| Crystal | Symmetry | Functional | Remark | Result | experimental value |
|---|---|---|---|---|---|
| film of tetragonal Ti₅Te₄(100) on cubic BaSnO₃(110) | - | r2SCAN+rVV10 with HSE06 band edges | this method failed a lab check: a barrier's change between two metals on one substrate | n-SBH -0.325 eV; p-SBH 2.91 eV | - |
| I4/m Ti5Te4(100) on F-43m ZnTe(110) | - | r2SCAN+rVV10 | - | d_min (film–substrate) 3.34 Å; interface dipole potential step ΔV 0.00449 eV | - |
| Fm-3m CaF2(110) on P31c Si3N4(10-10) | - | r2SCAN+rVV10 | - | work of separation 1.74 J/m²; d_min (film–substrate) 1.62 Å; interface dipole potential step ΔV -1.29 eV | - |
| P-3m1 TiSe2(0001) on F-43m ZnS(110) | - | r2SCAN+rVV10 | - | d_min (film–substrate) 3.45 Å; interface dipole potential step ΔV 0.0258 eV | - |
| F-43m AlP(110) on P63/mmc CuAlO2(10-10) | - | r2SCAN+rVV10 with HSE06 band edges | - | VBO (AlP relative to CuAlO₂) 0.531 eV; CBO (AlP relative to CuAlO₂) -0.707 eV | - |
| W(110) on ScPO4(100) (zircon structure) | - | r2SCAN+rVV10 | this method failed a lab check: a work of adhesion's change between two substrates | work of separation 1.07 J/m²; W_ad (capped at 2γ_metal) 1.07 J/m²; wetting angle 137 degrees | - |
| Pm-3m BaZrO3(100) on Pm-3m SrTiO3(100) | - | r2SCAN+rVV10 | - | work of separation 1.73 J/m²; d_min (film–substrate) 1.93 Å; interface dipole potential step ΔV -0.979 eV | - |
| P42/mnm TiO2(110) on P63/mmc WSe2(0001) | - | r2SCAN+rVV10 | - | work of separation 0.314 J/m²; d_min (film–substrate) 3.07 Å; interface dipole potential step ΔV 0.448 eV | - |
| InGaAs (68.75% In)/InAlAs (75% In) interface grown on In₀.₇₅Al₀.₂₅As(001) | - | HSE06 + SOC | - | CBO (In₀.₇₅Al₀.₂₅As relative to In₀.₆₈₇₅Ga₀.₃₁₂₅As) 0.295 eV; VBO (In₀.₆₈₇₅Ga₀.₃₁₂₅As relative to In₀.₇₅Al₀.₂₅As) 0.151 eV; computed bandgap of In₀.₆₈₇₅Ga₀.₃₁₂₅As 0.405 eV; computed bandgap of In₀.₇₅Al₀.₂₅As 0.851 eV | - |
| P63/mmc Ti(0001) on R3m InSe(0001) | - | r2SCAN+rVV10 | - | d_min (film–substrate) 2.45 Å; interface dipole potential step ΔV -0.725 eV | - |
| fcc Pt(100) on a hexagonal PtSn(101̄0) substrate | - | r2SCAN+rVV10 | - | work of separation 3.17 J/m²; d_min (film–substrate) 2.58 Å; work function of Pt minus that of PtSn 1.31 eV | - |
| rhombohedral GeTe(112̄0) on a fluorite CaF₂(111) substrate | - | r2SCAN+rVV10 | - | work of separation 0.235 J/m²; d_min (film–substrate) 2.07 Å; interface dipole potential step ΔV 0.617 eV | - |
| Pca21 HfO2(100) on Pnna GeAsSe(001) | - | r2SCAN+rVV10 | - | work of separation 0.507 J/m²; d_min (film–substrate) 2.93 Å; interface dipole potential step ΔV 0.934 eV | - |
| W(110) bonded to MgO(001) (rock salt type) | - | r2SCAN+rVV10 | this method failed a lab check: a work of adhesion's change between two substrates | work of separation 0.890 J/m²; W_ad (capped at 2γ_metal) 0.893 J/m²; wetting angle 140 degrees | - |
| rutile RuO₂(101) on a tetragonal GeO₂(101) substrate | - | r2SCAN+rVV10 | - | d_min (film–substrate) 1.90 Å; interface dipole potential step ΔV -1.32 eV | - |
| In0.125Al0.5625Ga0.3125As/InP on In0.5Ga0.5As(001) | - | HSE06 + SOC | - | CBO (InP relative to In₀.₁₂₅Al₀.₅₆₂₅Ga₀.₃₁₂₅As) -0.385 eV; VBO (In₀.₁₂₅Al₀.₅₆₂₅Ga₀.₃₁₂₅As relative to InP) 0.249 eV; computed bandgap of In₀.₁₂₅Al₀.₅₆₂₅Ga₀.₃₁₂₅As 1.53 eV; computed bandgap of InP 1.39 eV | - |
| fcc Al(111) on an orthorhombic Ag₂SO₄(001) substrate | - | r2SCAN+rVV10 | - | d_min (film–substrate) 1.88 Å; interface dipole potential step ΔV -0.675 eV | - |
| tetragonal MoO₂(001) on a trigonal SrZn₂P₂(0001) substrate | - | r2SCAN+rVV10 | this method failed a lab check: work of separation | work of separation 1.48 J/m² | - |
| tetragonal Nb₂₁S₈(110) on a trigonal CaI₂(0001) substrate | - | r2SCAN+rVV10 | - | d_min (film–substrate) 2.99 Å; interface dipole potential step ΔV 0.685 eV | - |
| PbTiO₃/CaSn₀.₇₅Ge₀.₂₅O₃ interface grown on CaTiO₃(001) | - | a dielectric-dependent hybrid + SOC | - | VBO (PbTiO₃ relative to CaSn₀.₇₅Ge₀.₂₅O₃) 2.12 eV; computed bandgap of PbTiO₃ 2.16 eV; computed bandgap of CaSn₀.₇₅Ge₀.₂₅O₃ 5.07 eV | - |
| AuGa2 on InP(110) | - | r2SCAN with HSE06 band edges | this method failed a lab check: a barrier's change between two contacts on one III–V crystal; this method failed a lab check: a barrier's change between two nitrides or other such compounds on Si or Ge | n-SBH 0.387 eV; p-SBH 0.949 eV | - |
| rutile RuO₂(101) on an α-Pt₂Si(101) substrate | - | r2SCAN+rVV10 | - | work of separation 1.48 J/m²; d_min (film–substrate) 1.69 Å; work function of RuO₂ minus that of Pt₂Si 0.287 eV | - |
| hexagonal Ti(0001) on a tetragonal Hf₅Te₄(100) substrate, lattice match 3 | - | r2SCAN+rVV10 | - | work of separation 1.99 J/m²; d_min (film–substrate) 2.65 Å; work function of Ti minus that of Hf₅Te₄ 1.30 eV | - |
| I4/mmm In(101) on Fd-3m Si(111) | - | r2SCAN+rVV10 with HSE06 band edges | this method failed a lab check: a barrier's change between two metals on one substrate | n-SBH 0.743 eV; p-SBH 0.373 eV | In on Si: Schottky barrier for electrons = 0.66 eV (n-type Si, electrochemically deposited polycrystalline metal, I-V) |
| orthorhombic BaCl₂(001) deposited on β-FeSi₂(010) | - | r2SCAN+rVV10 with HSE06 band edges | - | VBO (BaCl₂ relative to FeSi₂) -3.42 eV; CBO (BaCl₂ relative to FeSi₂) 1.21 eV | - |
| cubic SrS(100) on a δ-UO₃(100) substrate | - | r2SCAN+rVV10 | - | work of separation 0.596 J/m²; d_min (film–substrate) 2.49 Å; interface dipole potential step ΔV -1.22 eV | - |
| SrGeO3/PbTiO3 on CaTiO3(001) | - | a dielectric-dependent hybrid + SOC | - | VBO (SrGeO₃ relative to PbTiO₃) -1.43 eV; computed bandgap of SrGeO₃ 2.47 eV; computed bandgap of PbTiO₃ 2.16 eV | - |
| cubic NaCl(110) deposited on trigonal Si₃N₄(101̄0) | - | r2SCAN+rVV10 with HSE06 band edges | - | VBO (NaCl relative to Si₃N₄) -1.60 eV; CBO (NaCl relative to Si₃N₄) -1.05 eV | - |
| rutile IrO₂(100) on a tetragonal CuAl₂(211) substrate | - | r2SCAN+rVV10 | - | work of separation 4.41 J/m²; d_min (film–substrate) 1.75 Å; work function of IrO₂ minus that of CuAl₂ 1.89 eV | - |
| Cr(110) bonded to S-terminated Ti₂SC(0001) (211 MAX type) | - | r2SCAN+rVV10 | - | work of separation 3.04 J/m²; W_ad (capped at 2γ_metal) 3.04 J/m²; wetting angle 91.8 degrees; metal–substrate distance 1.95 Å | - |
| Ti3CN | P3m1 | r2SCAN+rVV10 | - | heat of formation -1.27 eV atom⁻¹ | - |
| Hg₂OZr₆ | Fm3̄m, cubic | DFT (r2SCAN) | - | bulk modulus B 124 GPa | - |